First-principles data

Calculations on Sc₂PdGe₃ [P6₃/mmc, No. 194] with r²SCAN, with a core hole yield a mean Pd 3d5/2 binding energy with a core hole of 337.23 eV and a range of the Pd 3d5/2 binding energies over the sites of 0.00 eV.